| Compound | System | Functional | Remark | Bader charge of the Al atom [e] | Total Bader charge of the ligands [e] | Outward displacement of the Al atom [Å] | Length of the Al atom's shortest bond to the surface [Å] | Number of the Al atom's remaining bonds to the surface |
|---|---|---|---|---|---|---|---|---|
| clean α-Al2O3(0001) | top Al atom (originally bonded to 3 O) carrying 3 Cl and 1 PEt3 (the surface has 3 H on its O atoms), 1.37 nm² cell | r²SCAN+rVV10 | a state may be metastable | 2.44 | -2.42 | 2.09 | 1.78 | 1 |